Simulation summary

We ran r²SCAN on infinite-layer CaCuO2 and found that its √⟨u_c²⟩ of Ca at 298 K is 0.075 angstrom, its u_rms of Ca perpendicular to c at 298 K is 0.078 angstrom, its √⟨u_c²⟩ of Cu at 298 K is 0.088 angstrom, its u_rms of Cu perpendicular to c at 298 K is 0.057 angstrom, its √⟨u_c²⟩ of O at 298 K is 0.106 angstrom and its u_rms of O perpendicular to c at 298 K is 0.076 angstrom.
We ran r²SCAN+rVV10 on Ba4Gd2Cd3S10 (Cmc21, No. 36) and found that its rms displacement of Cd along the a axis at 298 K is 0.108 angstrom, its root-mean-square displacement of cadmium atoms along b at 298 K is 0.144 angstrom, its √⟨u_c²⟩ of Cd at 298 K is 0.118 angstrom, its rms displacement of S along the a axis at 298 K is 0.097 angstrom, its root-mean-square displacement of sulfur atoms along b at 298 K is 0.106 angstrom and its √⟨u_c²⟩ of S at 298 K is 0.106 angstrom.
When AgZnF6 (P-31c, No. 163) is calculated with r²SCAN, the √⟨u_c²⟩ of Ag at 298 K is 0.076 angstrom, the u_rms of Ag perpendicular to c at 298 K is 0.085 angstrom, the √⟨u_c²⟩ of Zn at 298 K is 0.087 angstrom, the u_rms of Zn perpendicular to c at 298 K is 0.095 angstrom, the √⟨u_c²⟩ of F at 298 K is 0.121 angstrom and the u_rms of F perpendicular to c at 298 K is 0.118 angstrom.
We ran r²SCAN+U on ZnV3O7 (P-1, No. 2) and found that its rms displacement of O along the a axis at 298 K is 0.092 angstrom, its root-mean-square displacement of oxygen atoms along b at 298 K is 0.090 angstrom and its √⟨u_c²⟩ of O at 298 K is 0.089 angstrom.
We ran r²SCAN on CuGaTeS (Cc, No. 9) and found that its rms displacement of Te along the a axis at 298 K is 0.093 angstrom, its root-mean-square displacement of tellurium atoms along b at 298 K is 0.091 angstrom, its √⟨u_c²⟩ of Te at 298 K is 0.096 angstrom, its rms displacement of S along the a axis at 298 K is 0.094 angstrom, its root-mean-square displacement of sulfur atoms along b at 298 K is 0.093 angstrom and its √⟨u_c²⟩ of S at 298 K is 0.092 angstrom.
We ran r²SCAN on Na2Cu3Ge4O12 (P-1, No. 2) and found that its rms displacement of Na along the a axis at 298 K is 0.114 angstrom, its root-mean-square displacement of sodium atoms along b at 298 K is 0.111 angstrom, its √⟨u_c²⟩ of Na at 298 K is 0.132 angstrom, its rms displacement of Cu along the a axis at 298 K is 0.088 angstrom, its root-mean-square displacement of copper atoms along b at 298 K is 0.101 angstrom and its √⟨u_c²⟩ of Cu at 298 K is 0.083 angstrom.
We ran r²SCAN on Ba2HfTiO6 (P4mm, No. 99) and found that its √⟨u_c²⟩ of O at 298 K is 0.085 angstrom and its u_rms of O perpendicular to c at 298 K is 0.081 angstrom.
When Cs2SrCd2Te4 (C2/m, No. 12) is calculated with r²SCAN+rVV10, the rms displacement of Cs along the a axis at 298 K is 0.161 angstrom, the root-mean-square displacement of cesium atoms along b at 298 K is 0.160 angstrom, the √⟨u_c²⟩ of Cs at 298 K is 0.159 angstrom, the rms displacement of Sr along the a axis at 298 K is 0.125 angstrom, the root-mean-square displacement of strontium atoms along b at 298 K is 0.116 angstrom and the √⟨u_c²⟩ of Sr at 298 K is 0.130 angstrom.
When La2Ti4O11 (C2/c) is calculated with r²SCAN, the rms displacement of O along the a axis at 298 K is 0.089 angstrom, the root-mean-square displacement of oxygen atoms along b at 298 K is 0.085 angstrom and the √⟨u_c²⟩ of O at 298 K is 0.081 angstrom.
We ran r²SCAN+U on Mg3MnO4 (Pmmm, No. 47) and found that its rms displacement of O along the a axis at 298 K is 0.067 angstrom, its root-mean-square displacement of oxygen atoms along b at 298 K is 0.067 angstrom and its √⟨u_c²⟩ of O at 298 K is 0.066 angstrom.
We ran r²SCAN+rVV10 on RbI3 (Pnma) and found that its rms displacement of Rb along the a axis at 298 K is 0.203 angstrom, its root-mean-square displacement of rubidium atoms along b at 298 K is 0.199 angstrom, its √⟨u_c²⟩ of Rb at 298 K is 0.223 angstrom, its rms displacement of I along the a axis at 298 K is 0.182 angstrom, its root-mean-square displacement of iodine atoms along b at 298 K is 0.188 angstrom and its √⟨u_c²⟩ of I at 298 K is 0.188 angstrom.
When Tb3ReO7 (Amm2, No. 38) is calculated with r²SCAN, the rms displacement of O along the a axis at 298 K is 0.077 angstrom, the root-mean-square displacement of oxygen atoms along b at 298 K is 0.086 angstrom and the √⟨u_c²⟩ of O at 298 K is 0.104 angstrom.
We ran r²SCAN+U on CaCrO3 (Pnma, No. 62) and found that its rms displacement of Ca along the a axis at 298 K is 0.080 angstrom, its root-mean-square displacement of calcium atoms along b at 298 K is 0.079 angstrom, its √⟨u_c²⟩ of Ca at 298 K is 0.077 angstrom, its rms displacement of Cr along the a axis at 298 K is 0.054 angstrom, its root-mean-square displacement of chromium atoms along b at 298 K is 0.063 angstrom and its √⟨u_c²⟩ of Cr at 298 K is 0.054 angstrom.
We ran r²SCAN+rVV10 on NH4Al(CO3)(OH)2 (AACH) (Pnma, No. 62) and found that its rms displacement of N along the a axis at 298 K is 0.114 angstrom, its root-mean-square displacement of nitrogen atoms along b at 298 K is 0.138 angstrom, its √⟨u_c²⟩ of N at 298 K is 0.116 angstrom, its rms displacement of H along the a axis at 298 K is 0.168 angstrom, its root-mean-square displacement of hydrogen atoms along b at 298 K is 0.179 angstrom and its √⟨u_c²⟩ of H at 298 K is 0.164 angstrom.
When MnO(OH) (manganese(III) oxyhydroxide) (Pnma, No. 62) is calculated with r²SCAN+U, the rms displacement of Mn along the a axis at 298 K is 0.077 angstrom, the root-mean-square displacement of manganese atoms along b at 298 K is 0.059 angstrom, the √⟨u_c²⟩ of Mn at 298 K is 0.070 angstrom, the rms displacement of O along the a axis at 298 K is 0.087 angstrom, the root-mean-square displacement of oxygen atoms along b at 298 K is 0.073 angstrom and the √⟨u_c²⟩ of O at 298 K is 0.076 angstrom.
When Sr2FeNbO6 (strontium iron niobate) (P21/c, No. 14) is calculated with r²SCAN+U, the rms displacement of Sr along the a axis at 298 K is 0.083 angstrom, the root-mean-square displacement of strontium atoms along b at 298 K is 0.090 angstrom, the √⟨u_c²⟩ of Sr at 298 K is 0.084 angstrom, the rms displacement of Fe along the a axis at 298 K is 0.062 angstrom, the root-mean-square displacement of iron atoms along b at 298 K is 0.062 angstrom and the √⟨u_c²⟩ of Fe at 298 K is 0.062 angstrom.
We ran r²SCAN on SrZrWO6 (P-31c) and found that its √⟨u_c²⟩ of Sr at 298 K is 0.080 angstrom, its u_rms of Sr perpendicular to c at 298 K is 0.110 angstrom, its √⟨u_c²⟩ of Zr at 298 K is 0.127 angstrom, its u_rms of Zr perpendicular to c at 298 K is 0.085 angstrom, its √⟨u_c²⟩ of W at 298 K is 0.103 angstrom and its u_rms of W perpendicular to c at 298 K is 0.081 angstrom.
We ran r²SCAN on Y3SbO3 (C2/m, No. 12) and found that its rms displacement of O along the a axis at 298 K is 0.086 angstrom, its root-mean-square displacement of oxygen atoms along b at 298 K is 0.078 angstrom and its √⟨u_c²⟩ of O at 298 K is 0.101 angstrom.
We ran r²SCAN+rVV10 on FeNbTe3 (P21/m, No. 11) and found that its rms displacement of Fe along the a axis at 298 K is 0.105 angstrom, its root-mean-square displacement of iron atoms along b at 298 K is 0.100 angstrom, its √⟨u_c²⟩ of Fe at 298 K is 0.094 angstrom, its rms displacement of Nb along the a axis at 298 K is 0.094 angstrom, its root-mean-square displacement of niobium atoms along b at 298 K is 0.083 angstrom and its √⟨u_c²⟩ of Nb at 298 K is 0.085 angstrom.
When layered double perovskite Cs4CdSb2Cl12 is calculated with r²SCAN+rVV10, the √⟨u_c²⟩ of Cs at 298 K is 0.182 angstrom, the u_rms of Cs perpendicular to c at 298 K is 0.185 angstrom, the √⟨u_c²⟩ of Cd at 298 K is 0.115 angstrom, the u_rms of Cd perpendicular to c at 298 K is 0.129 angstrom, the √⟨u_c²⟩ of Sb at 298 K is 0.124 angstrom and the u_rms of Sb perpendicular to c at 298 K is 0.132 angstrom.
We ran r²SCAN on BaAl(BO3)F2 (BABF) (P-62c, No. 190) and found that its √⟨u_c²⟩ of Ba at 298 K is 0.086 angstrom, its u_rms of Ba perpendicular to c at 298 K is 0.089 angstrom, its √⟨u_c²⟩ of Al at 298 K is 0.085 angstrom, its u_rms of Al perpendicular to c at 298 K is 0.071 angstrom, its √⟨u_c²⟩ of B at 298 K is 0.091 angstrom and its u_rms of B perpendicular to c at 298 K is 0.070 angstrom.
We ran r²SCAN+U on BaMo(BO3)2 (P-1, No. 2) and found that its rms displacement of Ba along the a axis at 298 K is 0.100 angstrom, its root-mean-square displacement of barium atoms along b at 298 K is 0.104 angstrom, its √⟨u_c²⟩ of Ba at 298 K is 0.099 angstrom, its rms displacement of Mo along the a axis at 298 K is 0.063 angstrom, its root-mean-square displacement of molybdenum atoms along b at 298 K is 0.063 angstrom and its √⟨u_c²⟩ of Mo at 298 K is 0.088 angstrom.
We ran r²SCAN on Rb2Al2Si3O10 (Fdd2, No. 43) and found that its rms displacement of Rb along the a axis at 298 K is 0.204 angstrom, its root-mean-square displacement of rubidium atoms along b at 298 K is 0.166 angstrom, its √⟨u_c²⟩ of Rb at 298 K is 0.156 angstrom, its rms displacement of Al along the a axis at 298 K is 0.095 angstrom, its root-mean-square displacement of aluminum atoms along b at 298 K is 0.085 angstrom and its √⟨u_c²⟩ of Al at 298 K is 0.083 angstrom.
When Al2SbO6 (P42/mnm, No. 136) is calculated with r²SCAN, the √⟨u_c²⟩ of Al at 298 K is 0.055 angstrom, the u_rms of Al perpendicular to c at 298 K is 0.066 angstrom, the √⟨u_c²⟩ of Sb at 298 K is 0.047 angstrom, the u_rms of Sb perpendicular to c at 298 K is 0.056 angstrom, the √⟨u_c²⟩ of O at 298 K is 0.061 angstrom and the u_rms of O perpendicular to c at 298 K is 0.069 angstrom.
We ran r²SCAN on Ca2SeS (R-3m, No. 166) and found that its √⟨u_c²⟩ of Ca at 298 K is 0.092 angstrom, its u_rms of Ca perpendicular to c at 298 K is 0.092 angstrom, its √⟨u_c²⟩ of Se at 298 K is 0.087 angstrom, its u_rms of Se perpendicular to c at 298 K is 0.087 angstrom, its √⟨u_c²⟩ of S at 298 K is 0.089 angstrom and its u_rms of S perpendicular to c at 298 K is 0.089 angstrom.
When KNaThF6 (P-3, No. 147) is calculated with r²SCAN, the √⟨u_c²⟩ of K at 298 K is 0.111 angstrom, the u_rms of K perpendicular to c at 298 K is 0.129 angstrom, the √⟨u_c²⟩ of Na at 298 K is 0.178 angstrom, the u_rms of Na perpendicular to c at 298 K is 0.118 angstrom, the √⟨u_c²⟩ of Th at 298 K is 0.082 angstrom and the u_rms of Th perpendicular to c at 298 K is 0.083 angstrom.
When SnF4 (tin tetrafluoride) (I41/a, No. 88) is calculated with r²SCAN, the √⟨u_c²⟩ of Sn at 298 K is 0.071 angstrom, the u_rms of Sn perpendicular to c at 298 K is 0.086 angstrom, the √⟨u_c²⟩ of F at 298 K is 0.095 angstrom and the u_rms of F perpendicular to c at 298 K is 0.102 angstrom.
We ran r²SCAN+U on CoMnAsO6 (C2/c, No. 15) and found that its rms displacement of As along the a axis at 298 K is 0.049 angstrom, its root-mean-square displacement of arsenic atoms along b at 298 K is 0.050 angstrom, its √⟨u_c²⟩ of As at 298 K is 0.058 angstrom, its rms displacement of O along the a axis at 298 K is 0.064 angstrom, its root-mean-square displacement of oxygen atoms along b at 298 K is 0.064 angstrom and its √⟨u_c²⟩ of O at 298 K is 0.068 angstrom.
We ran r²SCAN on SrCuP2O7 (P21/c, No. 14) and found that its rms displacement of Sr along the a axis at 298 K is 0.084 angstrom, its root-mean-square displacement of strontium atoms along b at 298 K is 0.090 angstrom, its √⟨u_c²⟩ of Sr at 298 K is 0.091 angstrom, its rms displacement of Cu along the a axis at 298 K is 0.095 angstrom, its root-mean-square displacement of copper atoms along b at 298 K is 0.073 angstrom and its √⟨u_c²⟩ of Cu at 298 K is 0.076 angstrom.
When Yb2AlSi2 (P4/mbm, No. 127) is calculated with r²SCAN, the √⟨u_c²⟩ of Yb at 298 K is 0.072 angstrom, the u_rms of Yb perpendicular to c at 298 K is 0.077 angstrom, the √⟨u_c²⟩ of Al at 298 K is 0.107 angstrom, the u_rms of Al perpendicular to c at 298 K is 0.085 angstrom, the √⟨u_c²⟩ of Si at 298 K is 0.076 angstrom and the u_rms of Si perpendicular to c at 298 K is 0.077 angstrom.
We ran r²SCAN on ThAgPO (P4/nmm, No. 129) and found that its √⟨u_c²⟩ of O at 298 K is 0.084 angstrom and its u_rms of O perpendicular to c at 298 K is 0.075 angstrom.
We ran r²SCAN on YIrSi (Pnma, No. 62) and found that its rms displacement of Si along the a axis at 298 K is 0.067 angstrom, its root-mean-square displacement of silicon atoms along b at 298 K is 0.065 angstrom and its √⟨u_c²⟩ of Si at 298 K is 0.084 angstrom.